Computed values

Task: estimate the r2SCAN+rVV10 result for monoclinic ErIBr2 (C2/m).
Answer: enthalpy of formation -1.95 eV/atom

Q: What does r2SCAN+rVV10 give for C11H15NO3 (P-1)?
A: The hole effective mass along a direction 3° from [01−1] is 1.5 m_e, the hole effective mass along a direction 15° from [110] is 15 m_e and the effective mass of holes at 29° to the bc-plane normal is 26 m_e.

Task: estimate the r²SCAN result for orthorhombic ThCu5In (Pnma).
Answer: density of states at the Fermi level 0.36 per eV per atom

Q: What does r²SCAN give for Cr2PdPt5 (Pbam)?
A: The Vzz at the Pd nucleus is -3.16 ×10²¹ V/m², the palladium electric field gradient (EFG) asymmetry parameter is 0.25, the size of the Pd NMR quadrupolar coupling CQ is 50.5 MHz and the highest-frequency Pd NQR line is 15.0 MHz.

Q: What does r²SCAN give for tetragonal SrLa8Co4 (I4/m)?
A: The atomic volume is 31.9 Å^3/atom.

Q: What does r2SCAN+rVV10 give for CaTiBi3 (Pbcm)?
A: The magnetic moment is 0.00 μ_B/atom.

Q: What does r²SCAN give for Cs3Ba(PO4)2 (C2/m)?
A: The μ0M is 0.042 T.

Q: What does r²SCAN give for orthorhombic Ca6Au5Sn (Immm)?
A: The imaginary dielectric function ε2 (interband only) at 3 eV is 7.2 and the imaginary dielectric function ε2 (interband only) at 5 eV is 4.6.